Task: estimate the transition-state theory on r²SCAN+rVV10 result for the reaction CoCp(CO)2 → Co(C5H5)(CO)* + CO (CoCp(CO)2 = dicarbonyl(cyclopentadienyl)cobalt) on amorphous SiO2 with 4.1 OH per nm² (1.45 nm² cell, gas at 10 Pa) (remark: this method missed its lab check on sticking probabilities; one patch of a glass that a learned potential made; the slab has a lower form; with estimated vibrations).
Answer: log10(net TOF / s⁻¹) at 150 °C, without competing reactions -15.5, log10(net TOF / s⁻¹) at 250 °C, without competing reactions -12.6, log10(net TOF / s⁻¹) at 350 °C, without competing reactions -10.6 and log10(net TOF / s⁻¹) at 450 °C, without competing reactions -9.1